Computed values

HSE06 hybrid DFT run on GaNi2La in R-3m, iron at the nickel position (Fe_Ni), 1 in 16 finished: electronic density of states near the Fermi level (within about 0.4 eV) = 0.503 states/eV per atom
r2SCAN+SOC run on Al6PtSr in P4/mmm, neutral strontium vacancy defect (Vac_Sr), 32-atom cell finished: electronic density of states near the Fermi level (within about 0.4 eV) = 0.304 states/eV per atom
MS-PBEl run on Pd2Au in I4/mmm, neutral Pd vacancy, 27-atom cell finished: electronic density of states near the Fermi level (within about 0.4 eV) = 1.183 states/eV per atom
r2SCAN+SOC run on Pd2IrTe6 in P-31m, neutral tellurium vacancy defect (Vac_Te), 27-atom cell finished: electronic density of states near the Fermi level (within about 0.4 eV) = 0.424 states/eV per atom
MS-B86bl run on Ga6IrRuBa2 in Fm-3m, gold at the ruthenium position (Au_Ru), 1 in 4 finished: electronic density of states near the Fermi level (within about 0.4 eV) = 0.375 states/eV per atom
DFT (PBEsol) run on Hf3Ge in P1, neutral hafnium vacancy defect (Vac_Hf) (next to 3 Ge and 10 Hf), 32-atom cell finished: electronic density of states near the Fermi level (within about 0.4 eV) = 0.900 states/eV per atom
r2SCAN meta-GGA run on Nb2VSi2 in P4/mbm, neutral C interstitial, 30-atom cell finished: electronic density of states near the Fermi level (within about 0.4 eV) = 0.634 states/eV per atom
WC run on TaRu5 in C2/c, neutral Ta-on-Ru antisite (next to 10 Ru and 2 Ta), 36-atom cell finished: electronic density of states near the Fermi level (within about 0.4 eV) = 0.988 states/eV per atom
r2SCAN+D3(BJ) run on Sr4CaAl9 in R-3m, neutral Ca interstitial, 28-atom cell finished: electronic density of states near the Fermi level (within about 0.4 eV) = 0.406 states/eV per atom
GAM run on Y8CTe3S3 in R-3m finished: electronic density of states near the Fermi level (within about 0.4 eV) = 0.444 states/eV per atom
r2SCAN meta-GGA run on Ni4CoFe3 in R3m, gallium at the nickel position (Ga_Ni) (site 4 of 4), 25% Ga finished: electronic density of states near the Fermi level (within about 0.4 eV) = 0.818 states/eV per atom, spin polarisation of the electronic states near the Fermi level = -61.66 %, M_tot per cell = 11.99 μB, highest spin magnetic moment among all atomic sites = 2.984 μB
HSE06 hybrid DFT run on Ag2Ca4Sr in P2_1/m finished: electronic density of states near the Fermi level (within about 0.4 eV) = 0.677 states/eV per atom
r2SCAN+SOC run on AlZnRhIr in P-43m finished: electronic density of states near the Fermi level (within about 0.4 eV) = 0.280 states/eV per atom
HSE06+D3(BJ) run on VMoTa2S8 in Pmm2 finished: electronic density of states near the Fermi level (within about 0.4 eV) = 0.153 states/eV per atom, spin polarisation of the electronic states near the Fermi level = -2.76 %, highest spin magnetic moment among all atomic sites = 1.485 μB
MS-PBEl run on CoMg4 in C2/c, nickel at the cobalt position (Ni_Co), 1 in 6 finished: electronic density of states near the Fermi level (within about 0.4 eV) = 0.443 states/eV per atom, spin polarisation of the electronic states near the Fermi level = -20.76 %, M_tot per cell = 5.653 μB, highest spin magnetic moment among all atomic sites = 1.315 μB
r2SCAN+SOC run on TlLi3 in Fm-3m finished: electronic density of states near the Fermi level (within about 0.4 eV) = 0.380 states/eV per atom